Computed values

NiPtIrTa [Pmmm]
functional: rMS-RPBEl
E_form: -0.59 eV per atom

Ca2In [I4/mmm]
functional: r2SCAN meta-GGA
E_form: -0.40 eV per atom

BiTa2Li3O9 [P-3m1]
functional: r2SCAN meta-GGA
E_form: -2.21 eV per atom

TiNbSiGe3 [C2]
functional: PET-OMAD-S (machine-learned potential)
E_form: -0.52 eV per atom

ZnHg2MgS4 [I-42m]
functional: r²SCAN+rVV10+SOC
E_form: -0.81 eV per atom

AgCs2PBr6 [Fm-3m]
functional: SevenNet-l3i5 (machine-learned potential)
E_form: -1.01 eV per atom

PtSnS3Se [Cm]
functional: r²SCAN+D3(BJ)
E_form: -0.52 eV per atom

Y3S2 [R-3m]
functional: r2SCAN meta-GGA
E_form: -1.85 eV per atom

Zr2Hf [I4/mmm]
functional: RPA@r²SCAN
E_form: 0.06 eV per atom

In3CuSc3Si2 [P-62m]
functional: r²SCAN+D3(BJ)-ATM+SOC
E_form: -0.50 eV per atom

GaSbSeTe2 [C2/m]
functional: optB88-vdW
remark: doubtful: it includes the strain energy of another functional's geometry
E_form: -0.22 eV per atom

BaSr2CaSe4 [P2/m]
functional: optB88-vdW
E_form: -2.31 eV per atom

Ca3MgO4 [P-43m]
functional: SCAN
remark: doubtful: it includes the strain energy of another functional's geometry
E_form: -2.95 eV per atom

Mg2Sc2Cu [I4/mmm]
functional: HSE06 hybrid DFT
E_form: -0.15 eV per atom

Co2YP2 [I4/mmm]
functional: r2SCAN meta-GGA
E_form: -1.05 eV per atom

YInTe2 [R-3m]
functional: WC
E_form: -0.96 eV per atom

Ru5TiSi4 [P4/mmm]
functional: optB88-vdW
remark: doubtful: it includes the strain energy of another functional's geometry
E_form: -0.50 eV per atom

MoNb5 [Cmmm]
functional: PET-OMat-S (machine-learned potential)
E_form: -0.03 eV per atom

Ti6As [P-31m]
functional: MS0
E_form: -0.12 eV per atom

In2CH2 [P-3m1]
functional: HSE06 hybrid DFT
E_form: 0.66 eV per atom

CaPdO3 [P6322]
functional: RPA@r²SCAN
E_form: -1.61 eV per atom

InLaSe3 [Pnma]
functional: HSE06 hybrid DFT
remark: doubtful: it includes the strain energy of another functional's geometry
E_form: -1.42 eV per atom

Mo4ZnGeC2 [P-6m2]
functional: TM
E_form: -0.12 eV per atom

Ru3CN2 [Amm2]
functional: DFT (PBEsol)
E_form: 0.62 eV per atom

ZrLu3O [Pm-3m]
functional: r2SCAN meta-GGA
E_form: -1.15 eV per atom

Co2MgCa2 [Immm]
functional: r2SCAN meta-GGA
remark: doubtful: it relaxed to a cell whose proportions differ from the given one's by over 8%
E_form: 0.22 eV per atom

VPd2Au [P4/mmm]
functional: r2SCAN meta-GGA
E_form: -0.21 eV per atom

AlZrZnSn [Pmmm]
functional: r²SCAN+D3(BJ)-ATM
E_form: -0.33 eV per atom

NbRb2Cl3F [Immm]
functional: SCAN+rVV10
remark: doubtful: it includes the strain energy of another functional's geometry
E_form: -1.89 eV per atom

In2Cu4TiSc [P4/mmm]
functional: DFT-LDA
E_form: -0.25 eV per atom

AgPt7 [Fm-3m]
functional: r2SCAN meta-GGA
E_form: -0.02 eV per atom

AlNi2Mo [P4/mmm]
functional: r2SCAN meta-GGA
E_form: -0.31 eV per atom